Simulation summary

We ran DFT-r2SCAN on interstitial hydrogen in amorphous indium gallium zinc oxide (In:Ga:Zn = 3:2:1) (hydroxyl form, q = -1, O bound to Zn/In at 1.96/2.12 Å, next-closest O to H 1.49 Å away) (remark: a learned potential made the glass; this method's wavenumbers just missed their lab check) and found that its O-H stretching vibration wavenumber without anharmonic correction is 2560 cm⁻¹, its interatomic distance of the O–H bond is 1.023 Å and its Bader atomic charge of H is 0.61 e.
We ran B2GP-PLYP-D3(BJ)//ωB97X-D3(BJ) on the gas-phase ion-pair formation e⁻ + TMDSO → CH3SiHOSiH(CH3)2⁺ (rearranged) + CH3⁻ + e⁻ (parent molecule: 1,1,3,3-tetramethyldisiloxane) (remark: not checked against measurements) and found that its 0 K thermochemical threshold energy is 10.11 eV.
We ran HISS + one-dimensional multiphonon theory with HSE06 coupling on Cr on Ga's site in beta-Ga2O3 in C2/m (on the Ga site with 6 O neighbours at a mean 2.00 Å, net spin 1 μB at charge +2 and 2 μB at charge +1, in a metastable form at charge +2) (remark: may be a broken-symmetry spin state; the carrier changes its orbital on the way; the host also self-traps holes; the repulsion is overstated; such values missed their lab check badly, and real capture can be far faster) and found that its hole capture cross section by direct multiphonon emission at room temperature for the defect in charge state +1 is 2.9e-21 cm².
When the reaction BHOH* → BOH* + H* on Mo(110) is calculated with rev-vdW-DF2 (remark: this method missed its lab check), the activation energy from the adsorbed reactant is 0.13 eV.
When dissociative electron ionisation of an isolated ZnH(SiH3) molecule into ZnH⁺, neutral SiH3 and 2 outgoing electrons is calculated with B2GP-PLYP-D3(BJ)//ωB97X-D3(BJ) (remark: not checked against measurements), the 0 K thermochemical threshold energy is 10.76 eV.
We ran detailed balance with unit sticking on r²SCAN+rVV10//rev-vdW-DF2 on surface-bound SiBrCl3 on (210)-oriented HfSi (silicon termination, axial lengths b < c < a) (remark: the same calculation in rev-vdW-DF2 missed its lab check on binding energies) and found that its log10 of the desorption rate constant in s⁻¹ at 200 °C is 8.9, its log10 of the desorption rate constant in s⁻¹ at 300 °C is 10.2 and its log10 of the desorption rate constant in s⁻¹ at 400 °C is 11.0.
We ran ωB97X-D3(BJ) on the gas-phase protolysis Ir(acac)(cod) + HCl → Ir(cod)Cl + Hacac (Hacac: acetylacetone (enol), acac: acetylacetonate, cod: 1,5-cyclooctadiene) and found that its ΔS‡ (298 K, 1 bar, singlet path, vs. separated reactants) is -140.8 J/(mol K) and its ZPVE term in the enthalpy barrier for the singlet channel with respect to infinitely separated reactants is -1.8 kJ/mol.
When the reaction SiH3CH3(g) → SiH2CH3* + H* (dissociative adsorption; SiH2CH3 goes to the C atom and H to the Si atom) at an atom of a step's edge and a top atom bonded to it (bare C and bare Si) on 4H-SiC(0001) with bilayer-height steps and H termination away from the reaction site (surface cell area 2.62 nm²) is calculated with HSE06-D3(BJ)//r²SCAN+rVV10 (remark: not checked against measurements), the adsorption energy of the reactant before it reacts (negative values mean binding) is -0.78 eV and the reaction energy ΔE, separated reactants → product is -2.89 eV.
When the gas-phase reaction Ti(C5Me5)Et3 → Ti(C5Me5)Et2 + Et is calculated with PBE0-D3(BJ), the initial-state Ti-C bond length for the ligand that is lost is 2.105 Å, the sum of Wiberg-Mayer bond orders to the leaving ligand is 0.79, the compliance-based force constant of the bond that breaks is 168 N/m, the sum of Bader atomic charges over the leaving ligand in the reactant is -0.49 e and the bond snapping energy (electronic, unrelaxed fragments) is 284 kJ/mol.
We ran RPBE//r²SCAN+rVV10 on the reaction As (second layer) + Ge (top layer) → As (top layer) + Ge (second layer) (direct exchange between the top two layers; the two bonded atoms swap places directly, with no adatom or vacancy to help) on clean Si(001)-2×1, with its top layer of Ge (2.36 nm² cell) (remark: not checked against measurements) and found that its reaction energy is -0.41 eV.
We ran DFT-r2SCAN on polar orthorhombic (Pca21) Hf0.5Zr0.5O2 with Ga on 6.25% of the cation sites and compensating vacancies on 1.56% of the O sites (uniform switching through the tetragonal structure, (001) film, ε_biax = 0%, one quasirandom Hf15Zr15Ga2O63 cell) (remark: the same calculation in r2SCAN+rVV10 missed its lab check; real films switch at far lower fields) and found that its ideal coercive field from the steepest point of the switching energy profile, forward is 12.8 MV/cm and its homogeneous-switching coercive field from the path's steepest slope, backward is 5.1 MV/cm.
When As on Ga's site in wurtzite GaN in P63mc (neutral, 1e20 defects/cm³) is calculated with HSE06 (partly with r²SCAN force constants) + T-matrix and Boltzmann transport (remark: the same calculation in r2SCAN missed its lab check), the phonon thermal conductivity normal to the c-axis at room temperature is 122 W m-1 K-1 and the κL ∥ c at room temperature is 107 W m-1 K-1.
When the gas-phase reaction AlBr2I → AlBr2 + I is calculated with a collision-limit estimate on ωB97M(2)//PBE0-D3(BJ) with Lindemann falloff (remark: not checked against measurements), the log10 of the upper-bound first-order rate constant (s⁻¹) at 300 °C under 100 Pa of N2 is -16.6.
We ran ωB97M-V//PBE0-D3(BJ) on the gas-phase reaction [ZnMe(OtBu)]2 → 2 ZnMe(OtBu) (remark: not checked against measurements) and found that its ΔH_diss at 298 K is 161.9 kJ/mol, its reaction free energy at 298 K and 1 bar is 105 kJ/mol, its reaction free energy at 500 K and 1 bar is 63 kJ/mol and its reaction free energy at 700 K and 1 bar is 22 kJ/mol.
When freestanding 2H-WSe2 (monolayer, 2% biaxial tensile strain) with one Se interstitial inside the sheet is calculated with DFT-HSE06 (remark: the same atoms are lower as another defect; such sites, shapes and spins missed their lab check), the net spin polarization N_↑ − N_↓ in the +2 charge state is 0.0 Bohr magnetons and the net spin polarization N_↑ − N_↓ in the +1 charge state is 1 Bohr magnetons.
When the reaction GeH3SiH3(g) → GeH2SiH3* + H* (dissociative adsorption) at the two atoms of one dimer (bare Si and bare Si) on (2×1) Si(001) at zero adsorbate coverage (2.36 nm² surface cell) is calculated with RPBE//r²SCAN+rVV10 (remark: not checked against measurements), the ΔE_ads of the pre-reaction complex (negative when bound) is 0.06 eV and the product energy relative to the isolated reactants is -1.74 eV.
When tricarbonyl(1,3-cyclohexadiene)ruthenium adsorbed on Co(0001), with a full layer of H in fcc hollows (adsorbed without dissociation, 1.19/nm²) is calculated with r²SCAN+rVV10, the surface deformation energy is 0.00 eV, the E(adsorbate in adsorbed geometry) − E(relaxed free adsorbate) is 0.01 eV, the interaction energy of the strained adsorbate and surface in the distortion/interaction analysis is -0.62 eV and the non-local dispersion part of the adsorption energy is -0.52 eV.
When polar orthorhombic (Pca21) Hf0.5Zr0.5O2 with Y on 18.8% of the cation sites and compensating vacancies on 4.69% of the O sites (stress-free, one quasi-random Hf13Zr13Y6O61 cell) is calculated with DFT-PBEsol (remark: not checked against measurements; the polar phase is strongly distorted; a more distorted form of the stress-free polar phase is lower), the tr(ε∞)/3 is 5.06.
We ran DFT-HSE06 on a hole-induced peroxide defect in amorphous InGaZnO4 (self-trapped holes, net charge +2) (located within a few Å of an O atom contributing to the VBM, whose bonds were originally 1.79 Å to Ga and 1.90 and 2.05 Å to Zn) (remark: a learned potential made the glass; not checked against measurements, and a related check on crystals missed; one site in one model) and found that its Ec − ε(0/+2) is 1.60 eV and its ε(0/+2) − Ev is 0.78 eV.
When As_Zr in monoclinic ZrO2 in P21/c (charge +1, atom: Zr with 7 O at 2.04 to 2.32 Å, 3.9 Å from the defect) is calculated with r²SCAN ΔSCF (remark: such values missed their lab check, which had only other elements), the Zr 3d core-electron binding energy shift (ΔCEBE) relative to the pristine lattice is 0.44 eV, the initial-state contribution to the Zr 3d core-level shift relative to the perfect crystal is 0.47 eV and the screening contribution to the Zr 3d binding-energy shift with respect to the pristine crystal is -0.03 eV.
When P substituting for Mo at the tetragonal MoSi2(110)/Ti-terminated TiN(111) coincidence interface (1 solute per 0.71 nm², 4:9 surface unit cell match, twist angle 0.1°, TiN strain 0.9% and 0.6%) is calculated with DFT-PBEsol (remark: not checked against measurements; an idealized interface, with no sites tried inside the TiN), the segregation energy at the most stable site, relative to a substitutional site in bulk MoSi2 (negative = favorable segregation) is -3.64 eV.
We ran DFT-PBEsol on monoclinic (P21/c) HfO2 with N on 3.12% of the anion sites and compensating vacancies on 1.56% of the O sites (clamped to the polar phase's (001) plane at +2% biaxial strain, in its own lowest orientation, Hf32O61N2 cell) (remark: not checked against measurements) and found that its mean strain-clamped static permittivity, electronic plus ionic is 18.2, its clamped out-of-plane static permittivity, with the long and twofold axes both in the film plane is 20.3, its tr(ε∞)/3 is 5.02, its minimum principal static dielectric constant (clamped, constant strain) is 15.6, its ε2^S (static, ε1^S ≤ ε2^S ≤ ε3^S, principal values) is 18.6 and its highest principal component of the static clamped-strain permittivity is 20.3.
When the reactant complex of the gas-phase abstraction Rh(acac)(cod) + H → Rh(CH3C(O)CHC(CH2)O)(cod) + H2 (doublet; acac: acetylacetonate, cod: 1,5-cyclooctadiene) is calculated with r²SCAN-D4//ωB97X-D3(BJ) (remark: not checked against measurements), the ΔH(298 K) relative to separated reactants is -102.7 kJ/mol.
When gaseous Ga(dmae) (dmae: 2-dimethylaminoethoxo) is calculated with PBE0-D3(BJ), the molecular dipole moment is 4.08 D, the HOMO level is -5.94 eV, the computed frontier orbital energy gap is 5.30 eV, the ZPE is 378.1 kJ/mol, the standard entropy S° at 298 K is 387 J/(mol K) and the harmonic ν̃ of the most intense IR band is 2996 cm⁻¹.
When an ordered monolayer of the carboxylic acid C19H38O2 (R-COOH → RCOO* + ½ H2, R = octadecyl) on bare (100)-oriented copper surface is calculated with rev-vdW-DF2 (remark: not checked against measurements; a small difference, which magnifies errors), the differential reaction energy per molecule from 3.94 to 4.51 molecules/nm² (negative = favorable) is -2.4 eV and the differential reaction energy per molecule from 4.51 to 5.26 molecules/nm² (negative = favorable) is -2.4 eV.
We ran RPBE ΔSCF on r²SCAN+rVV10 geometries on a C atom (in C5MoO5; bonded to O, and to O and Ir of the surface) of reacted Mo(CO)6 (split into C5MoO5 (on Ir and O) and CO (on Ir)) on Ir(111) surface with a 1/4 ML (2×2) oxygen overlayer in fcc hollow sites (at a coverage of 0.98/nm²) (remark: its lab check passed, but had no case like this; other products may be lower) and found that its C 1s core-electron binding energy (CEBE) from EF on a scale anchored to one measured line is 286.59 eV.
We ran r²SCAN+rVV10 on AlMe3 adsorbed on dried amorphous SiO2, with strained, exposed Si and 1.4 free OH per nm² (coverage 0.69 per nm², reacted: split into AlC2H6 (on O) and CH3 (on Si), 1 Al-C bond opened) (remark: this method missed its lab check; one small patch, and a learned potential made the glass; counts from the monomer, though the vapour can be largely dimers; the surface is metastable, as it has a lower form; other products may be lower) and found that its reaction energy for chemisorption from the gas, with reaction at the surface (negative = exothermic) is -3.89 eV.
We ran scalar-relativistic r²SCAN on an isolated K⁰–Ti⁰ atom pair (energetically lowest electronic state obtained) and found that its E(HOMO) at a distance of 1.1 Å is -4.09 eV, its E(HOMO) at a distance of 1.2 Å is -3.63 eV, its E(HOMO) at a distance of 1.3 Å is -3.37 eV, its E(HOMO) at a distance of 1.4 Å is -3.15 eV, its E(HOMO) at a distance of 1.5 Å is -2.99 eV and its E(HOMO) at a distance of 1.6 Å is -2.93 eV.
When the gas-phase dissociative ionization e⁻ + Mo(NtBu)F2 → Mo(NtBu)F + F⁺ + 2 e⁻ is calculated with B2GP-PLYP-D3(BJ)//ωB97X-D3(BJ) (remark: not checked against measurements), the 0 K thermochemical threshold energy is 22.69 eV.
We ran B2GP-PLYP-D3(BJ)//ωB97X-D3(BJ) on the gas-phase ion-pair dissociation e⁻ + B2Br4 → BBr2BBr⁺ + Br⁻ + e⁻ (parent molecule: diboron tetrabromide) (remark: not checked against measurements) and found that its 0 K thermochemical threshold energy is 8.05 eV.
We ran r²SCAN+rVV10 on a shorted capacitor of wurtzite Al0.67Sc0.33N (0001) between Rh-ended RhAl(001) electrodes (8 cation planes thick, ordered alloy with zigzag chains of the rarer cation, CsCl-type RhAl strained to fit the film, abrupt single-domain model) (remark: not checked against measurements) and found that its average out-of-plane polar cation–anion displacement in the bulk is 0.50 Å.
When wurtzite AlN with 33.3% Sc on the cation sublattice (zero stress, one Al32Sc16N48 SQS supercell, coherent switching path through the planar layered-hexagonal structure) is calculated with DFT-PBEsol, the spontaneous polarization Ps (half the switched charge along c) is 108.4 μC/cm2.